Computed values

HSE06@PBE predicts that a sheet of BiCl3 (-2.4% biaxial strain in its plane) has a CBM depth below vacuum of 3.86 eV.
DFT (PBEsol) gives a two-dimensional (2D) nanosheet of Ga4 S1 Se1 Te2 (in-plane strain: +2.4%, biaxial) (remark: doubtful) a CBM depth below vacuum of 4.27 eV.
DFT (LDA) predicts that a two-dimensional (2D) nanosheet of Cd1 O4 Pb3 (in-plane strain: +1.6%, biaxial) has a CBM depth below vacuum of 2.96 eV.
hybrid DFT (HSE06) predicts that a two-dimensional (2D) nanosheet of germanium telluride has a CBM depth below vacuum of 3.27 eV.
WC gives a two-dimensional (2D) nanosheet of S4 Se2 W3 (remark: doubtful) a CBM depth below vacuum of 3.43 eV.
DFT (PBE) gives a two-dimensional (2D) nanosheet of Hf1 S6 Zr2 a CBM depth below vacuum of 5.32 eV.
PW91 gives a sheet of SnGeBi4S8 a CBM depth below vacuum of 5.26 eV.
DFT (PBEsol) gives a two-dimensional (2D) nanosheet of mercuric iodide a CBM depth below vacuum of 4.70 eV.
HSE06@PBE gives a two-dimensional (2D) nanosheet of antimony telluride (uniaxial Δa/a_0 = -0.8%, with a the shortest lattice vector) a CBM depth below vacuum of 4.11 eV.
hybrid DFT (HSE06) gives a two-dimensional (2D) nanosheet of ordered Sb2S1.5Se1.5 a CBM depth below vacuum of 4.98 eV.
DFT (PBE) gives a two-dimensional (2D) nanosheet of ordered PtS0.5Se1.5 (remark: doubtful) a CBM depth below vacuum of 4.21 eV.
PBE+D3 gives a two-dimensional (2D) nanosheet of gallium telluride a CBM depth below vacuum of 3.44 eV.
DFT (PBE) gives a sheet of CrI3 a CBM depth below vacuum of 4.28 eV.
DFT (PBEsol) gives a two-dimensional (2D) nanosheet of ordered InTe0.5Se0.5 (in-plane strain: -1.5%, biaxial) (remark: doubtful) a CBM depth below vacuum of 4.31 eV.
DFT (r2SCAN) gives a sheet of ZrS2 (+0.75% biaxial strain in its plane) a CBM depth below vacuum of 5.19 eV.
DFT (LDA) gives a two-dimensional (2D) nanosheet of H2 Mg1 O2 a CBM depth below vacuum of 0.72 eV.